Computed values

Q: What does DD-PBE0 on r²SCAN geometries give for one excess Pt atom in hydrogenated a-SiN at 20 at.% H (q = +1, midgap Fermi level, mean over the most stable site in each supercell) (remark: not checked against measurements; the glass is a bond-switching model; the glass settled further in some cells; this method may prefer other sites)?
A: The solution energy (against a free Pt atom) is -2.80 eV.

Task: estimate the optB86b-vdW on r²SCAN geometries result for Ca_W in WC [P6̄m2] (element-rich limits at μi = μi(pure element) or where a vacancy formation energy reaches zero, other compounds neglected) (remark: not checked against measurements; may not be converged with the cell's size).
Answer: solution energy (W-rich, Ca from bulk Ca) 5.48 eV and solution energy (C-rich, Ca from bulk Ca) 4.99 eV

Task: estimate the r2SCAN result for Os_Ru in RuAl [Pm3̄m] (element-rich limits at μi = μi(pure element) or where a vacancy formation energy reaches zero, other compounds neglected) (remark: not checked against measurements).
Answer: solution energy (Ru-rich, Os from bulk Os) 0.54 eV and solution energy (Al-rich, Os from bulk Os) -0.88 eV

Task: estimate the RPBE on r²SCAN geometries result for amorphous Ni₅₀Ta₅₀ with one added B atom (optimized from starting points in the largest free-volume pockets, avg. over sites) (remark: not checked against measurements; a learned potential made the glass).
Answer: solution energy (against bulk B) -0.90 eV and solution energy at the easiest hop's saddle (against bulk B) 0.16 eV

Q: What does RPBE on r²SCAN geometries give for Fe on Al's site in OsAl [Pm-3m] (remark: not checked against measurements)?
A: The solution energy (against bulk Fe and bulk Al) is 0.88 eV.

Task: estimate the RPBE on rescaled r²SCAN geometries result for P at a vacancy trap on the Ti sublattice of TiSi [Pnma] (P neighbors: 2 Si + 6 Ti, one Si relocated (Si site → Ti site), incl. vacancy formation energy, μ(P) from P2(g), μ(Ti) from elemental Ti) (remark: not checked against measurements).
Answer: solution energy (without zero-point energy) 2.61 eV and solution energy (with zero-point energy from r2SCAN) 2.65 eV

Task: estimate the r2SCAN result for Be_Al in NbAl₃ [I4/mmm] (most stable of the symmetry-inequivalent sites) (remark: not checked against measurements).
Answer: solution energy (against bulk Be and bulk Al) 0.78 eV

Q: What does r2SCAN give for Cd_Si in ZrSi₂ [Cmcm] (most stable of the symmetry-inequivalent sites) (remark: not checked against measurements)?
A: The solution energy (against bulk Cd and bulk Si) is 0.72 eV.